CuCdGaS3 (space group P-4, tetragonal), (110) facet, against: water by band alignment (HSE06, as a correction to r2SCAN+rVV10) => HER driving force of conduction-band electrons at pH 7 from HSE06 -0.13 eV, OER driving force of photogenerated holes at pH 7 from HSE06 0.77 eV, HSE06 limiting driving force for water splitting at pH 7 on the most stable surface -0.13 eV
spinel Y2CdS4 (space group Fd-3m, cubic), (100) facet by band alignment (HSE06, as a correction to r2SCAN+rVV10) => HER driving force of conduction-band electrons at pH 7 from HSE06 -0.16 eV, OER driving force of photogenerated holes at pH 7 from HSE06 1.03 eV, HSE06 limiting driving force for water splitting at pH 7 on the most stable surface -0.16 eV